First-principles data

| crystal | symmetry | system | method | remark | result |
|---|---|---|---|---|---|
| PrTe2Se | Cmcm | (010) surface, ending in 2 Te over Pr | r2SCAN+rVV10 | - | cleavage energy 23.6 meV/Å²; tensile surface stress averaged over directions 0.0 N/m |
| tetragonal scheelite BiVO<sub>4</sub>(112) surface | No. 88 | terminated by O over O | r²SCAN | - | outer atoms move out from slab middle (O) -0.16 Å |
| orthorhombic TiNiSi | - | Zn in dilute solid solution | r²SCAN | it replaces Si; with a chemical potential of -1.8 eV for the replaced atom | heat of solution from its element 0.39 eV |
| Ag<sub>2</sub>InSnS<sub>4</sub>(110) surface | No. 31 | terminated by InS over S | r2SCAN+rVV10 | - | tensile surface stress averaged over directions 0.2 N/m |
| Ruddlesden-Popper NaYTiO<sub>4</sub>(011) surface | No. 57 | terminated by 2 O over Na<sub>2</sub>Y<sub>2</sub>Ti<sub>2</sub>O<sub>4</sub>, from the bulk band edges | r²SCAN | - | electron affinity 2.34 eV |
| Ba(AsF6)2 | P1 | (001) surface, ending in F over F and F, from the bulk band edges | r2SCAN+rVV10 | - | electron affinity 4.83 eV |
| MnGaGe | No. 129 | one gallium and one germanium atom with their lattice sites swapped, charge: 0 | r²SCAN | - | energy to exchange two nearby atoms 0.19 eV |
| KNdS<sub>2</sub> | No. 166 | V<sub>S</sub> defect, under the most favorable growth conditions for the defect | r2SCAN+rVV10 with HSE06 band edges | further charges may be stable | formation energy with Fermi level at valence band top (charge +2) -3.51 eV; formation energy with Fermi level at valence band top (charge +1) -1.62 eV; formation energy with Fermi level at valence band top (charge 0) 1.30 eV |
| CuAlTeSe | No. 9 | Si<sub>Al</sub> defect | r2SCAN with HSE06 band edges | - | unpaired electrons (charge +1) 0.00; unpaired electrons (charge 0) 1; unpaired electrons (charge -1) 0.00 |
| BiAsTe<sub>3</sub>(100) surface | No. 11 | terminated by Te over AsTe | r2SCAN+rVV10 | - | calculated gap at face 0.52 eV |
| patronite VS<sub>4</sub> | - | v<sub>V</sub> (q = 0) defect, V-rich regime | r2SCAN+rVV10 | - | unrelaxed formation energy 5.54 eV; change of net moment 1 μB |
| Cu<sub>2</sub>Al<sub>2</sub>Te<sub>3</sub>Se(110) surface | No. 5 | terminated by Cu over Te, from the bulk band edges | HSE | - | ionization energy 5.43 eV |
| zinc blende CdTe | - | Te<sub>Cd</sub> defect | r2SCAN+rVV10 with HSE06 band edges | - | transition level above valence band (+2/+1) 0.15 eV; transition level below conduction band (+2/+1) 1.42 eV; transition level above valence band (+1/0) 0.48 eV; transition level below conduction band (+1/0) 1.09 eV; transition level above valence band (0/-1) 1.32 eV; transition level below conduction band (0/-1) 0.25 eV |
| HfS2 | R-3m | neutral S vacancy, site 6c at 0 0 0.21, S-rich | r2SCAN+rVV10 | - | formation energy 4.05 eV |
| diamond-cubic Ge | - | As<sub>Ge</sub>–H<sub>i</sub> complex | r²SCAN | - | binding energy (positive if they attract) (As_Ge(+1) + H_i(-1) → As_Ge–H_i(0)) 0.87 eV |
| Sr<sub>2</sub>CaReO<sub>6</sub>(10-1) surface | No. 14 | terminated by O over O | r²SCAN | - | outer atoms move out from slab middle (O) -0.15 Å |
| Mn(SeO<sub>3</sub>)<sub>2</sub>(001) surface | No. 14 | terminated by a half layer of Mn over O, from the bulk band edges | HSE | - | electron affinity 5.88 eV |
| cubic BaF<sub>2</sub> | - | Nd<sub>Ba</sub> defect | r2SCAN with HSE06 band edges | further charges may be stable | unpaired electrons outside 4f shells (charge +1) 0.00; unpaired electrons outside 4f shells (charge 0) 1 |
| NaVSi<sub>2</sub>O<sub>6</sub>(100) surface | No. 15 | terminated by a half layer of NaV over O | r2SCAN+U | - | surface energy 1.18 J/m² |
| Co3Ga2Ge | Cmmm | (130) surface, ending in half a plane of Ga2Ge over 3 Co | r²SCAN | - | surface energy 1.81 J/m² |
| Ba<sub>6</sub>Y<sub>2</sub>Ti<sub>4</sub>O<sub>17</sub>(10-10) surface | No. 194 | terminated by Ba<sub>2</sub>O<sub>4</sub> (out of Ba<sub>4</sub>Ti<sub>4</sub>O<sub>6</sub>) over 2 O, Ba<sub>2</sub>Ti<sub>4</sub>O<sub>2</sub> (out of Ba<sub>4</sub>Ti<sub>4</sub>O<sub>6</sub>) and 8 O, from the bulk band edges | r²SCAN | - | electron affinity 2.54 eV |
| Co11Tb3B4(10-11) slab | P6/mmm | Co termination above TbCo2B2 | r²SCAN | - | work function 4.12 eV |
| LaF3 | P-3c1 | La migration by the vacancy mechanism, charge: 3, path: the easiest | r2SCAN on a learned potential's paths | - | migration barrier 2.20 eV |
| emplectite BiCuS<sub>2</sub>(001) surface | - | terminated by S over Cu | r2SCAN+rVV10 | - | surface energy 0.40 J/m² |